First-principles data

| Crystal | Case | Theory | Remark | Lower bound on log10 of the ratio of uptake rates, Ru(0001) to HfO2, at 250 °C | Lower bound on log10 of the ratio of uptake rates, Ru(0001) to HfO2, at 350 °C | Upper limit of log10(R_Ru(0001)/R_HfO2) for uptake at 250 °C | Upper limit of log10(R_Ru(0001)/R_HfO2) for uptake at 350 °C |
|---|---|---|---|---|---|---|---|
| clean Ru(0001) vs. amorphous HfO2 with 6.7 OH/nm² | initial uptake of HfCl4 after the inhibitor bis(dimethylamino)dimethylsilane (100 Pa; a full layer wherever it stays), p_precursor = 10 Pa | transition-state theory on r2SCAN+rVV10 (no better than guessing on published processes) | this method missed its lab check on sticking probabilities; first steps on ideal surfaces, not a film's selectivity; one patch of a glass that a learned potential made; the limits are for a further step that takes 1 s or no time; this approach missed its lab check on selectivity; uptake on HfO2 may be too high; uptake on Ru(0001) may be too high | -3.0 | -5.2 | 0.0 | 0.0 |